Computed values

Formula & Symmetry & Case & Theory & E$_f$ [eV/atom] \\
\hline
CaMgGeO4 & Pnma & - & r2SCAN & -2.69 \\
ternary skutterudite Ge3Ir2S3 & R-3 & - & r2SCAN & -0.59 \\
TaPd$_{17}$Zn$_7$Al$_7$ intermetallic & F$\bar{4}$3m, cubic & - & r2SCAN & -0.67 \\
NaLaTi$_2$O$_6$ (sodium lanthanum titanium oxide) & R32, rhombohedral & - & r2SCAN & -3.31 \\
Bi$_2$HgO$_4$ (bismuth mercury oxide) & P2$_1$/c, monoclinic & - & r²SCAN+rVV10 & -1.04 \\
KHf10O2N9 & P-3m1 & - & r2SCAN & -2.07 \\
NaZr$_2$N$_3$ (sodium zirconium nitride) & P6$_3$/mmc, hexagonal & - & r2SCAN & -1.59 \\
Cu$_3$Zr$_3$GeSi$_2$ & Fmmm, orthorhombic & - & r2SCAN & -0.68 \\
Cs$_2$GeTe$_3$ & C2/m, monoclinic & - & r²SCAN+rVV10 & -0.80 \\
ordered ZnBe$_2$Se$_{0.5}$S$_{2.5}$ & Cm, monoclinic & - & r²SCAN+rVV10 & -1.09 \\
Ta$_3$W$_8$N$_{16}$ (tantalum tungsten nitride) & P$\bar{3}$m1, trigonal & no spin & r2SCAN & -0.38 \\
Cu$_4$O$_3$ (copper oxide) & I4$_1$/amd, tetragonal & - & r²SCAN+U & -0.71 \\
YCuSb & P63/mmc & - & r2SCAN & -0.87 \\
Ni$_3$V$_2$O$_8$ (nickel vanadium oxide) & P4$_3$32, cubic & - & r²SCAN+U & -1.88 \\
ordered Sn$_{0.25}$Ge$_{0.5}$Si$_{0.25}$ & C2/c, monoclinic & - & r2SCAN & 0.08 \\
kyanite-type Al$_2$GeO$_5$ & - & - & HSE06 & -2.62 \\
Ti$_9$Ca$_{10}$H$_4$O$_{26}$ & Pm, monoclinic & - & r2SCAN & -3.07 \\
Zn$_2$NF & I$\bar{4}$2d, tetragonal & - & r²SCAN+rVV10 & -1.00 \\
Sc2CoGa & Amm2 & - & r2SCAN & -0.40 \\
Al$_7$Th$_6$CsGe$_2$Si$_9$ & P$\bar{6}$m2, hexagonal & - & BEEF-vdW & -0.44 \\
Al3SbTe3 & Pmn21 & - & r²SCAN+rVV10 & -0.40 \\
SrCu$_4$As$_2$ (strontium copper arsenide) & R$\bar{3}$m, rhombohedral & - & r2SCAN & -0.41 \\
BaSrZnTeO6 & P42/nnm & - & r²SCAN+rVV10 & -2.29 \\
HfW$_2$N$_4$ (hafnium tungsten nitride) & Pbcn, orthorhombic & - & r2SCAN & -1.15 \\
Ba40NbGeBi14O16 & I4/mmm & - & r²SCAN+rVV10 & -1.81 \\
ordered WGe$_{1.5}$Si$_{0.5}$ & P$\bar{4}$m2, tetragonal & - & r2SCAN & 0.00 \\
Pt$_2$CuGa intermetallic & I4/mmm, tetragonal & - & r2SCAN & -0.52 \\
BaCu$_2$O$_4$ (barium copper oxide) & Pnma, orthorhombic & - & PBEsol & -1.28 \\
Cd$_4$PS$_2$Cl & I$\bar{4}$, tetragonal & - & r²SCAN+rVV10 & -0.67 \\
Nb$_{30}$CsC$_{15}$O$_6$ & Cm, monoclinic & - & r2SCAN & -0.99 \\
BaSnSi5N8 & Cm & - & HSE06 & -1.02 \\
Mg$_2$Ag$_3$Ga intermetallic & Cmmm, orthorhombic & - & r2SCAN & -0.13 \\